rutile TiO2 with 2 B for Ti and 1 O vacancy in 8 formula units (lowest arrangement found, stress-free, space group P1, the ideal rutile cell's axes a ≤ b) was studied in DFT-PBEsol (remark: the same calculation in r2SCAN+rVV10 missed its lab check; the rutile cell is probably only metastable; the cell is polar, so this may be a frozen ferroelectric's response; undoped rutile TiO2 comes out much too soft), where its frequency of the soft mode polarized along a equals 132 cm⁻¹, its soft-mode frequency (E ∥ b) equals 134 cm⁻¹, its soft-mode wavenumber along c equals 166 cm⁻¹, its soft-mode share of the a-axis lattice permittivity equals 0.14, its fractional soft-mode contribution to ε_ion along b equals 0.12 and its soft-mode share of the c-axis lattice permittivity equals 0.10. Within r2SCAN+rVV10, the Ruddlesden-Popper form of Sr3Ti2O7 ((001) film at -2% biaxial strain, space group Ccce, the ideal Ruddlesden-Popper cell's axes a ≤ b) (remark: this method missed its lab check; r2SCAN+rVV10 missed a lab check of how strain shifts anatase's soft mode) is found to have a frequency of the soft mode polarized along a of 169 cm⁻¹, a soft-mode frequency (E ∥ b) of 169 cm⁻¹, a soft-mode wavenumber along c of 202 cm⁻¹, a soft-mode share of the a-axis lattice permittivity of 0.21, a fractional soft-mode contribution to ε_ion along b of 0.21 and a soft-mode share of the c-axis lattice permittivity of 0.39. Within DFT-PBEsol, perovskite SrHfO3 with 1 Al and 1 Nb both substituting for Hf per 8 formula units (lowest arrangement found, stress-free, space group P-1, pseudocubic axes a ≤ b ≤ c) (remark: the same calculation in r2SCAN+rVV10 missed its lab check) is found to have a frequency of the soft mode polarized along a of 64 cm⁻¹, a soft-mode frequency (E ∥ b) of 64 cm⁻¹, a soft-mode wavenumber along c of 64 cm⁻¹, a soft-mode share of the a-axis lattice permittivity of 0.17, a fractional soft-mode contribution to ε_ion along b of 0.32 and a soft-mode share of the c-axis lattice permittivity of 0.18. Within r2SCAN+rVV10, perovskite SrTiO3 with 1 Bi and 1 Na both substituting for Sr per 4 formula units (lowest arrangement found, stress-free, space group Pm, pseudocubic axes a ≤ b ≤ c) (remark: this method missed its lab check; the cell is polar, so this may be a frozen ferroelectric's response; omits the quantum motion that keeps real SrTiO3 non-polar) is found to have a frequency of the soft mode polarized along a of 80 cm⁻¹, a soft-mode frequency (E ∥ b) of 112 cm⁻¹, a soft-mode wavenumber along c of 49 cm⁻¹, a soft-mode share of the a-axis lattice permittivity of 0.22, a fractional soft-mode contribution to ε_ion along b of 0.14 and a soft-mode share of the c-axis lattice permittivity of 0.14.